Calculated properties

formula & symmetry & case & theory & remark & result \\
\hline
IrAl & Pm-3m & free-standing 0.42 nm thick (110) film, 2 atomic layers, 300 K, current along [001] & DFT (r2SCAN) & not checked against measurements & ballistic conductance normalised to width 5.62 G₀/nm; ballistic Landauer conductance per cross-sectional area G/A 1.03 ×10¹⁵ S/m²; bulk-normalized ballistic conductance per area 3.19; conductivity relative to bulk at the same constant relaxation time 2.20 \\
Al1 Rh1 & #221 & freestanding (110) thin film (t = 1.47 nm), 7 atomic layers, 300 K, current along [001] & PBEsol + non-self-consistent spin-orbit coupling on rescaled r²SCAN geometries & not checked against measurements & ballistic-limit G/W (chemical potential shift Δμ = -0.2 eV) 10.5 G₀/nm; ballistic-limit G/W (chemical potential shift Δμ = -0.1 eV) 11.0 G₀/nm; ballistic-limit G/W (chemical potential shift Δμ = +0.1 eV) 11.1 G₀/nm; ballistic-limit G/W (chemical potential shift Δμ = +0.2 eV) 11.0 G₀/nm \\
Ru & #194 & freestanding (10$\bar{1}$0) thin film (t = 1.41 nm), 12 atomic layers, both faces Ru-terminated and cut 0.78 Å above the next layer, 300 K, current along [1-210] & DFT (r2SCAN) & not checked against measurements; magnetic here, unlike the bulk, perhaps spuriously; functionals differ widely on its moments & ballistic-limit G/W (chemical potential shift Δμ = -0.2 eV) 23.1 G₀/nm; ballistic-limit G/W (chemical potential shift Δμ = -0.1 eV) 24.1 G₀/nm; ballistic-limit G/W (chemical potential shift Δμ = +0.1 eV) 24.3 G₀/nm; ballistic-limit G/W (chemical potential shift Δμ = +0.2 eV) 24.8 G₀/nm \\
Ag & #225 & freestanding (100) thin film (t = 1.85 nm), 9 atomic layers, 300 K, current along [011] & PBEsol + non-self-consistent spin-orbit coupling on rescaled r²SCAN geometries & not checked against measurements & ballistic conductance normalised to width 20.9 G₀/nm; ballistic Landauer conductance per cross-sectional area G/A 0.887 ×10¹⁵ S/m²; bulk-normalized ballistic conductance per area 0.960; conductivity relative to bulk at the same constant relaxation time 0.899 \\
NiSi & Pnma & free-standing 0.84 nm thick (001) film, 12 atomic layers, both faces Si-terminated and cut 0.59 Å above the next Ni layer, with 5.9 F atoms/nm² adsorbed in an ordered layer on the top face, 300 K, current along [010] & DFT (r2SCAN) & not checked against measurements & ballistic-limit G/W (chemical potential shift Δμ = -0.2 eV) 6.32 G₀/nm; ballistic-limit G/W (chemical potential shift Δμ = -0.1 eV) 6.02 G₀/nm; ballistic-limit G/W (chemical potential shift Δμ = +0.1 eV) 6.14 G₀/nm; ballistic-limit G/W (chemical potential shift Δμ = +0.2 eV) 6.22 G₀/nm \\
Mo & #229 & freestanding (110) thin film (t = 0.67 nm), 3 atomic layers, with 7.1 H atoms/nm² adsorbed in an ordered layer on the top face, 300 K, current along [001] & RPBE on rescaled r²SCAN geometries & not checked against measurements & ballistic-limit G/W (chemical potential shift Δμ = -0.2 eV) 10.5 G₀/nm; ballistic-limit G/W (chemical potential shift Δμ = -0.1 eV) 10.0 G₀/nm; ballistic-limit G/W (chemical potential shift Δμ = +0.1 eV) 11.4 G₀/nm; ballistic-limit G/W (chemical potential shift Δμ = +0.2 eV) 11.6 G₀/nm \\
Mo1 Si2 & #139 & freestanding (101) thin film (t = 0.59 nm), 6 atomic layers, both faces Si-terminated and cut 0.99 Å above the next Mo layer, with 7.4 H atoms/nm² adsorbed in an ordered layer on the top face, 300 K, current along [010] & RPBE on rescaled r²SCAN geometries & not checked against measurements & ballistic conductance normalised to width 3.14 G₀/nm; ballistic Landauer conductance per cross-sectional area G/A 0.406 ×10¹⁵ S/m²; bulk-normalized ballistic conductance per area 3.64; conductivity relative to bulk at the same constant relaxation time 2.46; ballistic conductance relative to the clean film along the same crystal direction 0.634 \\
Cu & #225 & freestanding (100) thin film (t = 0.89 nm), 5 atomic layers, 300 K, current along [011] & RPBE on rescaled r²SCAN geometries & not checked against measurements & ballistic conductance normalised to width 12.6 G₀/nm; ballistic Landauer conductance per cross-sectional area G/A 1.07 ×10¹⁵ S/m²; bulk-normalized ballistic conductance per area 0.954; conductivity relative to bulk at the same constant relaxation time 0.884 \\
Ir & #225 & freestanding (110) thin film (t = 1.09 nm), 8 atomic layers, with 9.5 O atoms/nm² adsorbed in an ordered layer on the top face, 300 K, current along [1-10] & PBEsol on rescaled r²SCAN geometries & not checked against measurements & ballistic-limit G/W (chemical potential shift Δμ = -0.2 eV) 16.9 G₀/nm; ballistic-limit G/W (chemical potential shift Δμ = -0.1 eV) 19.5 G₀/nm; ballistic-limit G/W (chemical potential shift Δμ = +0.1 eV) 18.4 G₀/nm; ballistic-limit G/W (chemical potential shift Δμ = +0.2 eV) 18.8 G₀/nm \\
Al2 Cu1 & #140 & freestanding (100) thin film (t = 0.5 nm), 5 atomic layers, both faces Al-terminated and cut 1.09 Å above the next Al layer, 300 K, current along [001] & PBEsol on rescaled r²SCAN geometries & not checked against measurements & ballistic-limit G/W (chemical potential shift Δμ = -0.2 eV) 10.4 G₀/nm; ballistic-limit G/W (chemical potential shift Δμ = -0.1 eV) 9.90 G₀/nm; ballistic-limit G/W (chemical potential shift Δμ = +0.1 eV) 8.75 G₀/nm; ballistic-limit G/W (chemical potential shift Δμ = +0.2 eV) 8.07 G₀/nm \\
Pt & #225 & freestanding (110) thin film (t = 1.11 nm), 8 atomic layers, 300 K, current along [001] & DFT (PBEsol) & not checked against measurements & ballistic conductance normalised to width 23.4 G₀/nm; ballistic Landauer conductance per cross-sectional area G/A 1.63 ×10¹⁵ S/m²; bulk-normalized ballistic conductance per area 0.747; conductivity relative to bulk at the same constant relaxation time 0.553 \\
Co1 Si1 & #198 & freestanding (100) thin film (t = 1.75 nm), 32 atomic layers, both faces Co/Si-terminated and cut 0.87 Å above the next Co/Si layer, 300 K, current along the less conductive in-plane <100> axis & PBEsol + non-self-consistent spin-orbit coupling on rescaled r²SCAN geometries & not checked against measurements; functionals differ widely on its moments & ballistic conductance normalised to width 4.39 G₀/nm; ballistic Landauer conductance per cross-sectional area G/A 0.194 ×10¹⁵ S/m²; bulk-normalized ballistic conductance per area 2.61; conductivity relative to bulk at the same constant relaxation time 2.16 \\
Ta & #229 & freestanding (110) thin film (t = 1.17 nm), 5 atomic layers, with 6.5 Cl atoms/nm² adsorbed in an ordered layer on the top face, 300 K, current along [1-1-1] & RPBE on rescaled r²SCAN geometries & not checked against measurements & ballistic conductance normalised to width 16.2 G₀/nm; ballistic Landauer conductance per cross-sectional area G/A 1.06 ×10¹⁵ S/m²; bulk-normalized ballistic conductance per area 0.628; conductivity relative to bulk at the same constant relaxation time 0.411; ballistic conductance relative to the clean film along the same crystal direction 0.869 \\
Ni2 Si1 & #62 & freestanding (001) thin film (t = 0.35 nm), 6 atomic layers, both faces Ni-terminated and cut 0.64 Å above the next Si layer, 300 K, current along [100] & RPBE on rescaled r²SCAN geometries & not checked against measurements & ballistic conductance normalised to width 3.07 G₀/nm; ballistic Landauer conductance per cross-sectional area G/A 0.665 ×10¹⁵ S/m²; bulk-normalized ballistic conductance per area 1.01; conductivity relative to bulk at the same constant relaxation time 0.788 \\
MoP & P-6m2 & free-standing 1.12 nm thick (10-10) film, 8 atomic layers, unlike faces with the top one P-terminated, with 9.7 N atoms/nm² adsorbed in an ordered layer on the top face, 300 K, current along [1-210] & PBEsol + non-self-consistent spin-orbit coupling on rescaled r²SCAN geometries & not checked against measurements & ballistic-limit G/W (chemical potential shift Δμ = -0.2 eV) 9.81 G₀/nm; ballistic-limit G/W (chemical potential shift Δμ = -0.1 eV) 9.15 G₀/nm; ballistic-limit G/W (chemical potential shift Δμ = +0.1 eV) 8.32 G₀/nm; ballistic-limit G/W (chemical potential shift Δμ = +0.2 eV) 8.13 G₀/nm \\
Al1 Cu3 & #59 & freestanding (100) thin film (t = 0.21 nm), with the a axis shorter than b, 1 atomic layer, 300 K, current along [001] & DFT (r2SCAN) & not checked against measurements & ballistic-limit G/W (chemical potential shift Δμ = -0.2 eV) 3.81 G₀/nm; ballistic-limit G/W (chemical potential shift Δμ = -0.1 eV) 3.95 G₀/nm; ballistic-limit G/W (chemical potential shift Δμ = +0.1 eV) 4.23 G₀/nm; ballistic-limit G/W (chemical potential shift Δμ = +0.2 eV) 4.25 G₀/nm \\
Mo2 N1 & #141 & freestanding (101) thin film (t = 0.37 nm), 6 atomic layers, both faces Mo-terminated and cut 0.94 Å above the next Mo/N layer, 300 K, current along [1-1-1] & PBEsol on rescaled r²SCAN geometries & not checked against measurements & ballistic-limit G/W (chemical potential shift Δμ = -0.2 eV) 5.14 G₀/nm; ballistic-limit G/W (chemical potential shift Δμ = -0.1 eV) 5.55 G₀/nm; ballistic-limit G/W (chemical potential shift Δμ = +0.1 eV) 5.66 G₀/nm; ballistic-limit G/W (chemical potential shift Δμ = +0.2 eV) 4.77 G₀/nm \\
Co1 Si2 & #225 & freestanding (111) thin film (t = 1.23 nm), 12 atomic layers, both faces Si-terminated and cut 0.77 Å above the next Co layer, 300 K, current along [10-1] & PBEsol on rescaled r²SCAN geometries & not checked against measurements & ballistic conductance normalised to width 13.5 G₀/nm; ballistic Landauer conductance per cross-sectional area G/A 0.855 ×10¹⁵ S/m²; bulk-normalized ballistic conductance per area 1.06; conductivity relative to bulk at the same constant relaxation time 0.824 \\
Al3Sc & Pm-3m & free-standing 1.02 nm thick (100) film, 5 atomic layers, both faces Al-terminated, with 6 O atoms/nm² adsorbed in an ordered layer on the top face, 300 K, current along [011] & DFT (r2SCAN) & not checked against measurements & ballistic-limit G/W (chemical potential shift Δμ = -0.2 eV) 4.32 G₀/nm; ballistic-limit G/W (chemical potential shift Δμ = -0.1 eV) 5.00 G₀/nm; ballistic-limit G/W (chemical potential shift Δμ = +0.1 eV) 6.05 G₀/nm; ballistic-limit G/W (chemical potential shift Δμ = +0.2 eV) 6.03 G₀/nm \\
Rh & Fm-3m & free-standing 2.29 nm thick (110) film, 17 atomic layers, 300 K, current along [001] & PBEsol on rescaled r²SCAN geometries & not checked against measurements; functionals differ widely on its moments & ballistic conductance normalised to width 45.4 G₀/nm; ballistic Landauer conductance per cross-sectional area G/A 1.55 ×10¹⁵ S/m²; bulk-normalized ballistic conductance per area 0.648; conductivity relative to bulk at the same constant relaxation time 0.406 \\
C1 W1 & #187 & freestanding (0001) thin film (t = 0.71 nm), 5 atomic layers, both faces W-terminated, 300 K, current along [1-100] & DFT (r2SCAN) & not checked against measurements & ballistic conductance normalised to width 4.70 G₀/nm; ballistic Landauer conductance per cross-sectional area G/A 0.513 ×10¹⁵ S/m²; bulk-normalized ballistic conductance per area 1.94; conductivity relative to bulk at the same constant relaxation time 1.75 \\
Ru2 Si1 & #62 & freestanding (001) thin film (t = 0.62 nm), 10 atomic layers, both faces Si-terminated and cut 0.24 Å above the next Ru layer, 300 K, current along [100] & DFT (r2SCAN) & not checked against measurements & ballistic-limit G/W (chemical potential shift Δμ = -0.2 eV) 4.81 G₀/nm; ballistic-limit G/W (chemical potential shift Δμ = -0.1 eV) 4.41 G₀/nm; ballistic-limit G/W (chemical potential shift Δμ = +0.1 eV) 5.88 G₀/nm; ballistic-limit G/W (chemical potential shift Δμ = +0.2 eV) 6.06 G₀/nm \\
Co & Fm-3m & free-standing 0.8 nm thick (111) film, 4 atomic layers, 300 K, current along [1-21] & DFT (PBEsol) & not checked against measurements; a lower magnetic state may have been missed & ballistic-limit G/W (chemical potential shift Δμ = -0.2 eV) 12.4 G₀/nm; ballistic-limit G/W (chemical potential shift Δμ = -0.1 eV) 12.0 G₀/nm; ballistic-limit G/W (chemical potential shift Δμ = +0.1 eV) 13.7 G₀/nm; ballistic-limit G/W (chemical potential shift Δμ = +0.2 eV) 15.1 G₀/nm \\
Nb & Im-3m & free-standing 0.66 nm thick (100) film, 4 atomic layers, 300 K, current along [001] & DFT (r2SCAN) & not checked against measurements; magnetic here, unlike the bulk, perhaps spuriously; functionals differ widely on its moments & ballistic conductance normalised to width 8.93 G₀/nm; ballistic Landauer conductance per cross-sectional area G/A 1.04 ×10¹⁵ S/m²; bulk-normalized ballistic conductance per area 0.546; conductivity relative to bulk at the same constant relaxation time 0.405; percentage of ballistic conductance carried by majority-spin electrons 58 % \\